With PET-MAD, on structures that it relaxed and DFT didn't, we obtain for the (310) facet of orthorhombic Ba₄ZnO (barium zinc oxide) in Cmcm (remark: on (310), next to Ba) an Ea(NH₃(g) dissociative adsorption, MLIP//MLIP) of 0.31 eV, a ΔE‡(NH₃* dissociation, MLIP//MLIP) of 0.92 eV and a transition-state energy ETS for dissociative adsorption of NH₃ (ML force field for both relaxation and energies) of 0.31 eV.